Simulation summary

When VF₂ (Pnma, No. 62) is calculated with r2SCAN, the net magnetic moment is 0.00 μB/atom. When Na₅In₂Ga₃O₁₀ (C2/m, No. 12) is calculated with r2SCAN+rVV10, the net magnetic moment is 0.00 μB/atom. When Nb₆Hg₂Zn (I4/mmm, No. 139) is calculated with PBEsol, the net magnetic moment is 0.00 μB/atom. We ran r2SCAN on Gd16Si8O39 (P1) (remark: the magnetic order is undecided) and found that its net magnetic moment is 0.00 μB/atom. We ran r2SCAN on CsNi₁₂N₄ (P4/mmm, No. 123) (remark: the magnetic order is undecided) and found that its net magnetic moment is 0.49 μB/atom. We ran r2SCAN on Nb₃Cu₄Ag₂ (I4/mmm, No. 139) and found that its net magnetic moment is 0.00 μB/atom. We ran r2SCAN on CsTh₆Al₇Ge₂Si₉ (Amm2, No. 38) and found that its net magnetic moment is 0.00 μB/atom. We ran r2SCAN on HfZrTlB₂ (P3̄m1, No. 164) and found that its net magnetic moment is 0.00 μB/atom. We ran r2SCAN+rVV10 on Pb₇EuTh₈Cl₄₈ (P3̄, No. 147) (remark: the magnetic order is undecided) and found that its net magnetic moment is 0.11 μB/atom. When W₄Re (I4/m, No. 87) is calculated with r2SCAN, the net magnetic moment is 0.00 μB/atom. We ran r2SCAN+rVV10 on CoNb4S9 (Cm) and found that its net magnetic moment is 0.00 μB/atom. When RbKU₂O₆ (Fm3̄m, No. 225) is calculated with r2SCAN, the net magnetic moment is 0.00 μB/atom. We ran r2SCAN on Li₇ZnP (P3m1, No. 156) and found that its net magnetic moment is 0.00 μB/atom. We ran r2SCAN on Sr₃WO₆ (R3̄, No. 148) and found that its net magnetic moment is 0.00 μB/atom. When NdMg₂Ni₉ (R3̄m, No. 166) is calculated with r2SCAN (remark: 4f moments left out), the net magnetic moment is 0.27 μB/atom. We ran HSEsol on Ge₂SiO₆ (P4₂/mnm, No. 136) and found that its net magnetic moment is 0.00 μB/atom. When KNaPt₄Al₈ (P3m1, No. 156) is calculated with r2SCAN, the net magnetic moment is 0.00 μB/atom. When Ni8O7(O2) (R-3m) is calculated with r2SCAN+U+rVV10, the net magnetic moment is 0.00 μB/atom. When MoCo₃Ni₈ (R3̄m, No. 166) is calculated with r2SCAN, the net magnetic moment is 0.83 μB/atom. When CsHf₂N₃ (P6₃/mmc, No. 194) is calculated with r2SCAN, the net magnetic moment is 0.00 μB/atom. When CsHf3N4 (P-6m2) is calculated with r2SCAN (remark: the magnetic order is undecided), the net magnetic moment is 0.10 μB/atom. When Mg2HfZrIr4 (P4/mmm) is calculated with r2SCANh, the net magnetic moment is 0.00 μB/atom. We ran r2SCAN+rVV10 on half-Heusler HfCoSb and found that its net magnetic moment is 0.00 μB/atom. When Mg₂Co₅SiB₂ (P4/mbm, No. 127) is calculated with r2SCAN, the net magnetic moment is 0.00 μB/atom. We ran r2SCAN on Bi2Ir3Te9 (Cmcm) and found that its net magnetic moment is 0.00 μB/atom. We ran r2SCAN on LiRuAl₂ (P4/mmm, No. 123) and found that its net magnetic moment is 0.00 μB/atom. We ran r2SCAN+rVV10 on CeThO₄ (I4₁/amd, No. 141) and found that its net magnetic moment is 0.00 μB/atom. When V₂Mo₂O₁₁ (Pmmn, No. 59) is calculated with r2SCAN, the net magnetic moment is 0.00 μB/atom. When KCa₂Y₂Os₆Si₆ (I4/mmm, No. 139) is calculated with r2SCAN, the net magnetic moment is 0.00 μB/atom. We ran r2SCAN+U on ZnMo₂O₄ (Pbcm, No. 57) and found that its net magnetic moment is 0.00 μB/atom. We ran r2SCAN on Cs2NdTbTe4 (P2/c) (remark: 4f moments left out) and found that its net magnetic moment is 0.00 μB/atom. When BiAl(BO₃)₂ (P6₃/m, No. 176) is calculated with r2SCAN, the net magnetic moment is 0.00 μB/atom.